First-principles data

Task: estimate the r2SCAN+rVV10 result for a surface Ru atom (bonded to H, 6 Al and 4 Ru, and to C and Pt of the adsorbate; 0.2 Å above the adsorbate-free surface's top heavy atom) beside reacted Pt(MeCp)Me3 (split into C8H12Pt (on Al and Ru), CH3 (on Al and Ru) and H (on Ru)) on bare RuAl(110) (coverage 1.00 per nm²) (remark: other products may be lower).
Answer: Ru(surface)-Pt(adsorbate) bond distance 2.68 angstrom